Computed values

| Crystal | Symmetry | Case | Theory | Remark | Result |
|---|---|---|---|---|---|
| Ba₂Mg₂OSb₂ | #194 | neutral Ba vacancy (VBa) (3-fold site), calculated in a cell of 42 atoms | PBEsol | - | avg. 1NN radial relaxation around the defect (+ outward, − inward) 0.234 Å; maximum host-atom displacement Δr_max 0.337 Å |
| caesium hexachloroplumbate(IV) (Cs₂PbCl₆) | #147 | neutral Cs vacancy (VCs), calculated in a cell of 27 atoms | r2SCAN | - | avg. 1NN radial relaxation around the defect (+ outward, − inward) 0.035 Å; maximum host-atom displacement Δr_max 0.054 Å |
| Lu₃Pd₄ | #148 | neutral Pd vacancy (VPd) (site 3 of 3), calculated in a cell of 28 atoms | r2SCAN | - | avg. 1NN radial relaxation around the defect (+ outward, − inward) -0.009 Å; maximum host-atom displacement Δr_max 0.180 Å |
| MoTa₃ | #139 | neutral Ta vacancy (VTa) (site 3 of 3), calculated in a cell of 32 atoms | r2SCAN | doubtful: the result may have an error that comes from the set-up or the analysis | avg. 1NN radial relaxation around the defect (+ outward, − inward) -0.029 Å |
| Pt₅S₄Se₃Te₃ | #1 | neutral antisite S on the Se sublattice (SSe) (site 3 of 3), calculated in a cell of 30 atoms | r2SCAN+D3(BJ) | - | avg. 1NN radial relaxation around the defect (+ outward, − inward) -0.018 Å; maximum host-atom displacement Δr_max 0.047 Å |
| CuO | I4/m | neutral Cu vacancy, 32-atom cell | r2SCAN | - | avg. 1NN radial relaxation around the defect (+ outward, − inward) 0.227 Å; maximum host-atom displacement Δr_max 0.503 Å |
| Ti3InS6 | R-3 | neutral Ti vacancy (site 1 of 2), 40-atom cell | r2SCAN | - | avg. 1NN radial relaxation around the defect (+ outward, − inward) 0.076 Å; maximum host-atom displacement Δr_max 0.141 Å |
| MgLaSn | P31m | neutral La vacancy, 27-atom cell | r2SCAN | - | avg. 1NN radial relaxation around the defect (+ outward, − inward) -0.016 Å; maximum host-atom displacement Δr_max 0.092 Å |
| Al₅CoCr | #123 | neutral Co vacancy (VCo), calculated in a cell of 28 atoms | r2SCAN | - | avg. 1NN radial relaxation around the defect (+ outward, − inward) 0.003 Å; maximum host-atom displacement Δr_max 0.026 Å |
| Ge₃SSe₄Sn₂ | #8 | neutral Ge vacancy (VGe) (site 3 of 3), calculated in a cell of 30 atoms | PBEsol | - | avg. 1NN radial relaxation around the defect (+ outward, − inward) 0.079 Å; maximum host-atom displacement Δr_max 0.207 Å |
| Cu₂P₃Y₂ | #2 | neutral P vacancy (VP) (4-fold site), calculated in a cell of 28 atoms | r2SCAN | - | avg. 1NN radial relaxation around the defect (+ outward, − inward) -0.075 Å; maximum host-atom displacement Δr_max 0.261 Å |
| AgK₂Rb₃Sb₂ | #166 | neutral Rb vacancy (VRb) (next to 6 K, 2 Rb and 6 Sb), calculated in a cell of 32 atoms | r2SCAN | - | avg. 1NN radial relaxation around the defect (+ outward, − inward) -0.101 Å; maximum host-atom displacement Δr_max 0.340 Å |
| Al₃InO₈Zn₂ | #166 | neutral antisite Al on the Zn sublattice (AlZn), calculated in a cell of 28 atoms | r2SCAN | - | avg. 1NN radial relaxation around the defect (+ outward, − inward) -0.169 Å; maximum host-atom displacement Δr_max 0.233 Å |
| Hg₂Se₃TeZn₂ | #115 | neutral antisite Se on the Te sublattice (SeTe), calculated in a cell of 32 atoms | r2SCAN | - | avg. 1NN radial relaxation around the defect (+ outward, − inward) -0.112 Å; maximum host-atom displacement Δr_max 0.117 Å |
| CdMgSTe | #25 | neutral S vacancy (VS), calculated in a cell of 32 atoms | HSE06 | - | avg. 1NN radial relaxation around the defect (+ outward, − inward) -0.136 Å; maximum host-atom displacement Δr_max 0.718 Å |
| C₈HfMo₄Ti₃ | #10 | neutral antisite Hf on the Ti sublattice (HfTi) (site 2 of 2), calculated in a cell of 32 atoms | r2SCAN | - | avg. 1NN radial relaxation around the defect (+ outward, − inward) 0.051 Å; maximum host-atom displacement Δr_max 0.052 Å |
| GaPdRhTi | #119 | neutral Ga vacancy (VGa), calculated in a cell of 32 atoms | r2SCAN | - | avg. 1NN radial relaxation around the defect (+ outward, − inward) -0.043 Å; maximum host-atom displacement Δr_max 0.146 Å |
| MgPSr₃ | #221 | neutral Mg vacancy (VMg), calculated in a cell of 40 atoms | r2SCAN | - | avg. 1NN radial relaxation around the defect (+ outward, − inward) 0.137 Å; maximum host-atom displacement Δr_max 0.137 Å |
| Ca4MgSn3 | C2/c | neutral Ca-on-Sn antisite (next to 8 Ca and 2 Sn), 32-atom cell | PBEsol | - | avg. 1NN radial relaxation around the defect (+ outward, − inward) 0.164 Å; maximum host-atom displacement Δr_max 0.336 Å |
| Mg4Rh5Zn | P4/mmm | neutral Mg vacancy (8-fold site), 40-atom cell | r2SCAN | - | avg. 1NN radial relaxation around the defect (+ outward, − inward) -0.157 Å; maximum host-atom displacement Δr_max 0.161 Å |
| CuCdAlS3 | Cm | neutral S vacancy (next to 1 Al, 2 Cd and 1 Cu), 36-atom cell | r2SCAN | - | avg. 1NN radial relaxation around the defect (+ outward, − inward) -0.209 Å; maximum host-atom displacement Δr_max 0.604 Å |
| MoS₅Te₃W₃ | #156 | neutral antisite Mo on the W sublattice (MoW) (site 2 of 3), calculated in a cell of 36 atoms | rVV10 | - | avg. 1NN radial relaxation around the defect (+ outward, − inward) 0.006 Å; maximum host-atom displacement Δr_max 0.012 Å |
| As₂Ga₅In₂Sb₅ | #44 | neutral antisite As on the Sb sublattice (AsSb) (next to 4 Ga), calculated in a cell of 28 atoms | r2SCAN | - | avg. 1NN radial relaxation around the defect (+ outward, − inward) -0.126 Å; maximum host-atom displacement Δr_max 0.136 Å |
| ordered GaAs₀.₅Sb₀.₅ | #1 | neutral As vacancy (VAs) (site 2 of 2), calculated in a cell of 32 atoms | r2SCAN | - | avg. 1NN radial relaxation around the defect (+ outward, − inward) -0.236 Å; maximum host-atom displacement Δr_max 1.055 Å |
| Al₄Co₅Mn | #123 | neutral Al vacancy (VAl) (site 1 of 2), calculated in a cell of 40 atoms | r2SCAN | - | avg. 1NN radial relaxation around the defect (+ outward, − inward) -0.096 Å; maximum host-atom displacement Δr_max 0.185 Å |
| AlNi₉Ta₂ | #123 | neutral Ta vacancy (VTa), calculated in a cell of 48 atoms | r2SCAN | - | avg. 1NN radial relaxation around the defect (+ outward, − inward) -0.041 Å; maximum host-atom displacement Δr_max 0.087 Å |
| Rh₄Si₂Y | #136 | neutral Si vacancy (VSi), calculated in a cell of 28 atoms | r2SCAN | - | avg. 1NN radial relaxation around the defect (+ outward, − inward) -0.006 Å; maximum host-atom displacement Δr_max 0.276 Å |
| Au₃Ir₃La₈Rh | #166 | neutral La vacancy (VLa) (6-fold site), calculated in a cell of 30 atoms | r2SCAN | - | avg. 1NN radial relaxation around the defect (+ outward, − inward) -0.744 Å; maximum host-atom displacement Δr_max 1.042 Å |
| MoSeTe₃Zr | #156 | neutral Te vacancy (VTe) (site 3 of 3), calculated in a cell of 24 atoms | r2SCAN+rVV10 | - | avg. 1NN radial relaxation around the defect (+ outward, − inward) 0.264 Å; maximum host-atom displacement Δr_max 0.647 Å |
| Al₃In₃PSb₅ | #156 | neutral antisite P on the Al sublattice (PAl) (site 2 of 3), calculated in a cell of 36 atoms | r2SCAN | - | avg. 1NN radial relaxation around the defect (+ outward, − inward) 0.035 Å; maximum host-atom displacement Δr_max 0.048 Å |
| BiPdS | #198 | neutral antisite Pd on the S sublattice (PdS), calculated in a cell of 24 atoms | r2SCAN | - | avg. 1NN radial relaxation around the defect (+ outward, − inward) 0.014 Å; maximum host-atom displacement Δr_max 0.302 Å |
| Co₃IrNi₄ | #12 | neutral Ni vacancy (VNi) (next to 5 Co, 1 Ir and 6 Ni), calculated in a cell of 32 atoms | PBEsol | - | avg. 1NN radial relaxation around the defect (+ outward, − inward) -0.017 Å; maximum host-atom displacement Δr_max 0.038 Å |